DFT results

Q: What does transition-state theory on rev-vdW-DF2//r²SCAN+rVV10 give for the reaction Hf(MeCp)2Me2 → Hf(MeCp)2Me* + Me* (Hf(MeCp)2Me2 = dimethylbis(methylcyclopentadienyl)hafnium) on a-TiO2 with a surface OH coverage of 4.1 per nm² (10 Pa gas pressure, 1.46 nm² cell) (remark: this method missed its lab check on sticking probabilities; a lower path may exist; one patch of a glass that a learned potential made; the saddle may be that of another motion; with estimated vibrations)?
A: The base-10 logarithm of the unimolecular rate constant from the adsorbed state in s⁻¹ at 250 °C is 5.5.